Calculated properties

- hexagonal CuScSn (P63mc): PBEsol volume 18.5 Å³/atom
- Ba2SrV2O8 (R-3m): PBEsol theoretical smallest direct gap 3.918 eV